* Ti$_{5}$C$_{2}$N$_{3}$ (R-3m), neutral O$_\text{i}$ defect, 40-atom cell, from the pure elements: PBEsol defect formation energy 2.25 eV
* stannite copper zinc germanium sulfide, neutral V$_\text{Ge}$ defect, 32-atom cell, from the pure elements: PBEsol defect formation energy 3.34 eV
* LiAgAu$_{2}$I$_{8}$ (P-1), neutral Ag$_\text{Au}$ defect (site 1 of 2), 24-atom cell, from the pure elements: PBEsol+D3(BJ) (remark: doubtful: it includes the strain energy of another functional's geometry) defect formation energy 0.08 eV
* Li2TaNbO6 (R3), neutral O vacancy (site 1 of 2), 40-atom cell, from the pure elements: MACE-MPA-0 (machine-learned potential) defect formation energy 5.23 eV
* Ge$_{3}$Si$_{3}$N$_{8}$ (P-6), neutral Si$_\text{Ge}$ defect, 28-atom cell, from the pure elements: SevenNet-l3i5 (machine-learned potential) defect formation energy -2.44 eV
* stannite-type copper cadmium tin sulfide, neutral V$_\text{Cd}$ defect, 32-atom cell, from the pure elements: LDA (remark: doubtful: it includes the strain energy of another functional's geometry) defect formation energy 2.55 eV
* AuAgTe$_{4}$ (P2/c), neutral Ag$_\text{Au}$ defect, 24-atom cell, from the pure elements: PET-OMAD-S (machine-learned potential) defect formation energy 0.30 eV
* half-Heusler MgAuSn (F-43m), neutral Mg vacancy, 24-atom cell, from the pure elements: PBEsol defect formation energy 1.95 eV
* W$_{2}$SSe$_{3}$ (P3m1), neutral S$_\text{W}$ defect (next to 3 S and 3 Se), 24-atom cell, from the pure elements: MACE-MPA-0 (machine-learned potential) (remark: doubtful: it includes the strain energy of another functional's geometry) defect formation energy 5.22 eV
* InGaTe2 (P-6m2), neutral Ga-on-Te antisite (next to 3 In), 32-atom cell, from the pure elements: PBE+D3(BJ) defect formation energy 1.98 eV
* Ga$_{3}$V$_{3}$N$_{8}$ (Pm), neutral H$_\text{i}$ defect, 28-atom cell, from the pure elements: PET-OMat-S+D3(BJ) (machine-learned potential) defect formation energy -1.08 eV
* Hf$_{2}$SnSiO$_{8}$ (I-4m2), neutral V$_\text{Hf}$ defect (8-fold site), 24-atom cell, from the pure elements: r²SCAN defect formation energy 18.80 eV
* Zr2Ta5C7 (P-1), neutral C vacancy (site 3 of 4), 28-atom cell, from the pure elements: PBEsol defect formation energy 0.55 eV
* ScInN$_{2}$ (P2/m), neutral V$_\text{N}$ defect (site 4 of 4), 24-atom cell, from the pure elements: PBEsol defect formation energy 2.02 eV
* InGa$_{3}$Te$_{2}$Se$_{2}$ (P3m1), neutral V$_\text{Te}$ defect (site 1 of 2), 32-atom cell, from the pure elements: PBE+D3(BJ) defect formation energy 2.49 eV
* SnGe3Si8 (P3m1), neutral Ge vacancy (site 2 of 3), 36-atom cell, from the pure elements: PW91 (remark: doubtful: it includes the strain energy of another functional's geometry) defect formation energy 3.21 eV
* silver, neutral V$_\text{Ag}$ defect, 27-atom cell, from the pure elements: SCC-DFTB (tight binding) defect formation energy 1.35 eV; vs experimental value: Ag (Fm-3m): vacancy formation energy = 1.06 eV (single vacancy, quenched-in resistivity)
* aluminum nitride, neutral V$_\text{N}$ defect, under +2.4% of biaxial strain in the (0001) plane, 48-atom cell, N-rich: PBEsol defect formation energy 6.04 eV
* γ-gallium selenide, neutral V$_\text{Ga}$ defect (site 2 of 2), under -1% of biaxial strain in the (0001) plane, 28-atom cell, Ga-rich: PBE+D3(BJ) defect formation energy 2.39 eV
* Ge$_{3}$Si$_{7}$ (C2), neutral V$_\text{Si}$ defect (site 3 of 4), 30-atom cell, Ge-rich: PET-OMat-S (machine-learned potential) defect formation energy 3.19 eV
* ZnCdSe$_{2}$ (R3m), neutral V$_\text{Cd}$ defect, 28-atom cell, from the pure elements: vdW-DF-C09 (remark: doubtful: it includes the strain energy of another functional's geometry) defect formation energy 2.63 eV
* GaAl$_{5}$P$_{6}$ (Cm), neutral Ga$_\text{Al}$ defect (site 1 of 5), 36-atom cell, from the pure elements: LDA (remark: doubtful: it includes the strain energy of another functional's geometry) defect formation energy 0.47 eV
* tetragonal molybdenum dioxide, neutral H$_\text{i}$ defect, 24-atom cell, O-rich: revPBE (remark: doubtful: it includes the strain energy of another functional's geometry) defect formation energy 0.79 eV
* Sn2GeSi (P3m1), neutral Sn-on-Ge antisite (next to 1 Ge and 3 Sn), 32-atom cell, from the pure elements: WC (remark: doubtful: it includes the strain energy of another functional's geometry) defect formation energy 0.29 eV